Calculated properties

## MgGa₂SnAs₄ (I4̄2m, tetragonal)
r2SCAN+rVV10 results
D_calc: 4.87 g/cm^3
E_hull (compound itself excluded from the hull): 24 meV atom⁻¹
atomisation energy per atom: 3.35 eV atom⁻¹

## Ba2MoO4 (I4/mmm)
r2SCAN results
D_calc: 6.57 g/cm^3
E_hull (compound itself excluded from the hull): -9 meV atom⁻¹
atomisation energy per atom: 5.71 eV atom⁻¹
N(E_F): 0.19 per eV per atom

## YGeSb₂ (Cmcm, orthorhombic)
r2SCAN results
D_calc: 6.14 g/cm^3
atomisation energy per atom: 3.75 eV atom⁻¹
N(E_F): 0.268 per eV per atom

## Bi₂Te₃ (P6₃mc, hexagonal)
r2SCAN+D4 results
D_calc: 7.47 g/cm^3
E_hull (compound itself excluded from the hull): -63 meV atom⁻¹
experiment: Bi2Te3 (tellurobismuthite, R-3m): density = 7.857 g/cm³ (calculated from X-ray cell)

## Cu₄ZnAl (Pmmn, orthorhombic)
r2SCAN results
D_calc: 7.89 g/cm^3
E_hull (compound itself excluded from the hull): 2 meV atom⁻¹
atomisation energy per atom: 3.61 eV atom⁻¹
N(E_F): 0.29 per eV per atom

## ScHf₈TiN₁₂ (C2/m, monoclinic)
LDA results
D_calc: 10.89 g/cm^3
E_hull (compound itself excluded from the hull): 30 meV atom⁻¹
N(E_F): 0.20 per eV per atom

## ZrSnSe (P4/nmm, tetragonal)
r2SCAN results
D_calc: 7.24 g/cm^3
atomisation energy per atom: 4.79 eV atom⁻¹
N(E_F): 0.204 per eV per atom

## SnGe25Si14 (P-4)
r2SCAN results
D_calc: 4.38 g/cm^3
E_hull (compound itself excluded from the hull): 18 meV atom⁻¹
atomisation energy per atom: 4.12 eV atom⁻¹

## Ca₃GaO (Pm3̄m, cubic), no spin
r2SCAN results
D_calc: 3.15 g/cm^3
atomisation energy per atom: 3.90 eV atom⁻¹
N(E_F): 0.795 per eV per atom

## Ba₇Cu₂Bi (P4bm, tetragonal)
r2SCAN+rVV10 results
D_calc: 4.74 g/cm^3
E_hull (compound itself excluded from the hull): 86 meV atom⁻¹
atomisation energy per atom: 2.87 eV atom⁻¹
N(E_F): 0.57 per eV per atom

## CsNi₃Ge₂Si₂ (R3̄m, rhombohedral), no spin
r2SCAN+rVV10 results
D_calc: 5.69 g/cm^3
atomisation energy per atom: 4.43 eV atom⁻¹
N(E_F): 0.328 per eV per atom

## AlB2-type ScZn₂
r2SCAN results
D_calc: 5.68 g/cm^3
E_hull (compound itself excluded from the hull): -32 meV atom⁻¹
atomisation energy per atom: 2.72 eV atom⁻¹
N(E_F): 0.55 per eV per atom

## Cd₂BeO₃ (Cmcm, orthorhombic)
r2SCAN results
D_calc: 6.25 g/cm^3
E_hull (compound itself excluded from the hull): 186 meV atom⁻¹
atomisation energy per atom: 4.05 eV atom⁻¹

## Ba₂Ti₂Si₃O₁₂ (P2₁3, cubic)
r2SCAN results
D_calc: 4.31 g/cm^3
E_hull (compound itself excluded from the hull): 32 meV atom⁻¹
atomisation energy per atom: 6.47 eV atom⁻¹

## Be₃ZnGa₄As₄Te₄ (P222₁, orthorhombic)
r2SCAN+rVV10 results
D_calc: 5.29 g/cm^3
E_hull (compound itself excluded from the hull): 33 meV atom⁻¹
atomisation energy per atom: 3.40 eV atom⁻¹

## HfZrO₄ (Pc, monoclinic)
r2SCAN results
D_calc: 8.20 g/cm^3
E_hull (compound itself excluded from the hull): 19 meV atom⁻¹
atomisation energy per atom: 7.66 eV atom⁻¹

## Cu3HgTi24Se48I (Pm)
r2SCAN+rVV10 results
D_calc: 4.84 g/cm^3
E_hull (compound itself excluded from the hull): 26 meV atom⁻¹
atomisation energy per atom: 4.61 eV atom⁻¹
N(E_F): 0.37 per eV per atom

## Lu2CuO4 (I4/mmm)
r2SCAN+U results
D_calc: 9.65 g/cm^3
E_hull (compound itself excluded from the hull): 84 meV atom⁻¹

## RaTe (P6₃/mmc, hexagonal)
r2SCAN+rVV10 results
D_calc: 6.22 g/cm^3
E_hull (compound itself excluded from the hull): 77 meV atom⁻¹
atomisation energy per atom: 4.01 eV atom⁻¹

## Bi₃Sb₂S₂ (R3̄m, rhombohedral)
r2SCAN+rVV10 results
D_calc: 7.59 g/cm^3
E_hull (compound itself excluded from the hull): 210 meV atom⁻¹
atomisation energy per atom: 2.78 eV atom⁻¹
N(E_F): 0.51 per eV per atom

## Ba₃Ni₂PdO₉ (P6₃/mmc, hexagonal)
r2SCAN+U results
D_calc: 6.27 g/cm^3

## SnNbS₃ (P1̄, triclinic)
r2SCAN+rVV10 results
D_calc: 4.58 g/cm^3
E_hull (compound itself excluded from the hull): 52 meV atom⁻¹
atomisation energy per atom: 4.81 eV atom⁻¹
N(E_F): 0.31 per eV per atom

## Al₂HfO₅ (Cmcm, orthorhombic)
r2SCAN results
D_calc: 5.87 g/cm^3
E_hull (compound itself excluded from the hull): 96 meV atom⁻¹
atomisation energy per atom: 6.87 eV atom⁻¹

## InPaN₂ (R3m, rhombohedral)
r2SCAN results
D_calc: 7.92 g/cm^3
E_hull (compound itself excluded from the hull): 288 meV atom⁻¹
atomisation energy per atom: 5.58 eV atom⁻¹